DFT results

formula & case & theory & remark & effective coordination number of O & mean bond length of O [Å] \\
\hline
polar Pca2₁ phase of HfO2 with 12.5 cat.% Lu and 12.5 cat.% Ta & fully relaxed, single Hf24Lu4Ta4O64 SQS & r2SCAN+rVV10 & - & 3.3 & 2.124 \\
tetragonal (P42/nmc) Hf0.5Zr0.5O2 with Sc on 6.25% of the cation sites and compensating vacancies on 1.56% of the O sites & clamped to the polar phase's (111) plane at +1% biaxial strain, in its own lowest orientation, one quasi-random Hf15Zr15Sc2O63 cell & r2SCAN+rVV10 & - & 3.3 & 2.138 \\
P42/nmc tetragonal Hf0.5Zr0.5O2, Pb on 9.38% of cation sites, compensating O vacancies on 4.69% of O sites & fully relaxed, single Zr15Hf14Pb3O61 SQS & r2SCAN+rVV10 & the tetragonal cell is distorted, and is tetragonal only on average & 3.3 & 2.144 \\
La,Ge-codoped polar orthorhombic (Pca2_1) HfO2 with La on 12.5% and Ge on 6.25% of the cation sites and compensating vacancies on 3.12% of the O sites & fully relaxed, single Hf26La4Ge2O62 SQS & r2SCAN+rVV10 & the polar phase is strongly distorted & 2.9 & 2.098 \\
Al/Ta co-doped tetragonal HfO2 (P42/nmc) with 6.25% Al and 6.25% Ta on the cation sites & 0% biaxial strain relative to the polar phase's (001) plane, lowest-energy orientation for this phase, one Hf28Al2Ta2O64 SQS cell & r2SCAN+rVV10 & the tetragonal cell is distorted, and is tetragonal only on average & 3.0 & 2.082 \\
P42/nmc tetragonal Hf0.5Zr0.5O2, Ga on 6.25% of cation sites, compensating O vacancies on 1.56% of O sites & -1% biaxial strain relative to the polar phase's (111) plane, lowest-energy orientation for this phase, one Hf15Zr15Ga2O63 SQS cell & r2SCAN+rVV10 & the tetragonal cell is distorted, and is tetragonal only on average & 3.2 & 2.117 \\
Ge-doped monoclinic Hf0.5Zr0.5O2 (P21/c) with 6.25% of cation sites substituted & 0% biaxial strain relative to the polar phase's (111) plane, lowest-energy orientation for this phase, one Hf15Zr15Ge2O64 SQS cell & r2SCAN+rVV10 & the monoclinic phase is strongly distorted & 3.1 & 2.103 \\
monoclinic (P21/c) HfO2 with Mg on 6.25% of the cation sites and Ta on 12.5% of the cation sites & stress-free, one quasi-random Hf26Ta4Mg2O64 cell & r2SCAN+rVV10 & - & 3.4 & 2.111 \\
monoclinic (P21/c) Hf0.75Zr0.25O2 with Al on 12.5% of the cation sites and compensating vacancies on 3.12% of the O sites & stress-free, one quasi-random Hf21Zr7Al4O62 cell & r2SCAN+rVV10 & - & 3.2 & 2.080 \\
Ba/W co-doped tetragonal ZrO2 (P42/nmc) with 6.25% Ba and 6.25% W on the cation sites & fully relaxed, single Zr28Ba2W2O64 SQS & r2SCAN+rVV10 & the tetragonal cell is distorted, and is tetragonal only on average & 3.0 & 2.120 \\
polar orthorhombic (Pca21) Hf0.5Zr0.5O2 with Be on 3.12% of the cation sites and compensating vacancies on 1.56% of the O sites & (001) film, +2% biaxial strain, one Zr16Hf15BeO63 SQS & r2SCAN+rVV10 & - & 3.2 & 2.117 \\
polar orthorhombic (Pca21) HfO2 with La on 6.25% of the cation sites, Gd on 6.25% of the cation sites and compensating vacancies on 3.12% of the O sites & stress-free, one quasi-random Hf28La2Gd2O62 cell & r2SCAN+rVV10 & - & 3.3 & 2.139 \\
polar Pca2₁ phase of ZrO2 with 6.25 cat.% Y and 6.25 cat.% Ta & 0% biaxial strain relative to the polar phase's (001) plane, lowest-energy orientation for this phase, one Zr28Y2Ta2O64 SQS cell & r2SCAN+rVV10 & - & 3.4 & 2.141 \\
orthorhombic antipolar Hf0.5Zr0.5O2 (space group No. 61, Pbca) containing samarium on 6.25% of its cation sites and charge-balancing oxygen vacancies on 1.56% of its O sites & fully relaxed, single Hf15Zr15Sm2O63 SQS & r2SCAN+rVV10 & - & 3.4 & 2.143 \\
Hf0.5Zr0.5O2:Ce (Pca2₁, Ce on 6.25% of cation sites) & (001) film, +1% biaxial strain, one Hf15Zr15Ce2O64 SQS & r2SCAN+rVV10 & - & 3.4 & 2.152 \\
antipolar HfO2 (orthorhombic, Pbca, No. 61) with cation-site occupancies of 6.25% Y and 3.12% Ce and a compensating O-site vacancy fraction of 1.56% & fully relaxed, single Hf29Y2CeO63 SQS & r2SCAN+rVV10 & - & 3.4 & 2.139 \\